{"compound": "ZnSbCl7", "space_group": "No. 5", "method": "r2SCAN+rVV10", "formation enthalpy [eV/atom]": -1.07}
{"compound": "In3N", "space_group": "R3m", "method": "r2SCAN", "formation enthalpy [eV/atom]": 0.04}
{"compound": "Y6Fe3Ni", "space_group": "No. 187", "method": "r2SCAN", "formation enthalpy [eV/atom]": 0.04}
{"compound": "Ag2ZrGa", "space_group": "No. 63", "method": "r2SCAN", "formation enthalpy [eV/atom]": -0.26}
{"compound": "TcMn6Os", "space_group": "No. 38", "method": "r2SCAN", "formation enthalpy [eV/atom]": -0.04}
{"compound": "PdTe6O13", "space_group": "No. 148", "method": "HSE06+D3", "formation enthalpy [eV/atom]": -0.90}
{"compound": "Zr2GeN4", "space_group": "P-4m2", "method": "r2SCAN", "formation enthalpy [eV/atom]": -1.16}
{"compound": "VTcO3", "space_group": "No. 161", "method": "r2SCAN", "formation enthalpy [eV/atom]": -2.06}
{"compound": "CoMnN2", "space_group": "No. 115", "method": "PBEsol", "formation enthalpy [eV/atom]": -0.28}
{"compound": "NiBTe3", "space_group": "P-3", "system": "no spin", "method": "r2SCAN+rVV10", "formation enthalpy [eV/atom]": -0.10}
{"compound": "Sr2Tc3O8", "space_group": "No. 65", "method": "HSE06", "formation enthalpy [eV/atom]": -2.06}
{"compound": "NaCa6Mn7Te14", "space_group": "No. 13", "method": "r2SCAN", "formation enthalpy [eV/atom]": -1.10}
{"compound": "Tl4SnS3", "space_group": "No. 33", "method": "r2SCAN+rVV10", "formation enthalpy [eV/atom]": -0.45}
{"compound": "Pd3Sb2S6", "space_group": "No. 164", "method": "vdW-DF3-opt2", "formation enthalpy [eV/atom]": -0.35}
{"compound": "Zn2ZrO4", "space_group": "No. 7", "method": "r2SCAN+rVV10", "formation enthalpy [eV/atom]": -2.55}
{"compound": "GdBiO3", "space_group": "P21/m", "method": "r2SCAN", "formation enthalpy [eV/atom]": -2.49}
{"compound": "Pt2O2(SeO3)", "space_group": "No. 36", "method": "r2SCAN+rVV10", "formation enthalpy [eV/atom]": -0.61}
{"compound": "Sn2C", "space_group": "No. 4", "method": "r2SCAN", "formation enthalpy [eV/atom]": 0.10}
{"compound": "CaC2As2", "space_group": "No. 47", "method": "r2SCAN", "formation enthalpy [eV/atom]": 0.19}
{"compound": "YMnTe3", "space_group": "No. 10", "method": "HSE06+D3", "formation enthalpy [eV/atom]": -1.05}
{"compound": "Ag2ZnRuO4", "space_group": "C2/m", "method": "r2SCAN", "formation enthalpy [eV/atom]": -0.69}
{"compound": "Mn4Al3Si5", "space_group": "P4mm", "method": "r2SCAN", "formation enthalpy [eV/atom]": -0.22}
{"compound": "Ni2MoO6", "space_group": "No. 1", "method": "r2SCAN+U", "formation enthalpy [eV/atom]": -1.18}
{"compound": "K2NbSe3", "space_group": "No. 12", "method": "r2SCAN+rVV10", "formation enthalpy [eV/atom]": -1.16}
{"compound": "Ca3Co2O5", "space_group": "No. 12", "method": "r2SCAN+U", "formation enthalpy [eV/atom]": -2.42}
{"compound": "ordered Hg0.6Cd0.4Te", "space_group": "No. 156", "method": "r2SCAN+rVV10", "formation enthalpy [eV/atom]": -0.30}
{"compound": "Al3Si", "space_group": "No. 65", "method": "r2SCAN", "formation enthalpy [eV/atom]": 0.06}
{"compound": "Nb4Mn6BeZn", "space_group": "No. 164", "method": "r2SCAN", "formation enthalpy [eV/atom]": -0.07}
{"compound": "Cu2RuO6", "space_group": "P321", "method": "r2SCAN", "formation enthalpy [eV/atom]": -0.65}
{"compound": "LaMnFeCrN4", "space_group": "No. 14", "method": "r2SCAN", "formation enthalpy [eV/atom]": -0.80}
{"compound": "thorium monocarbide", "space_group": "No. 164", "method": "PBEsol", "formation enthalpy [eV/atom]": -0.24, "lab value": "ThC (Fm-3m): formation enthalpy = -125.6 kJ/mol (298 K)"}
{"compound": "Cd3Fe9O16", "space_group": "No. 9", "method": "r2SCAN+U", "formation enthalpy [eV/atom]": -1.59}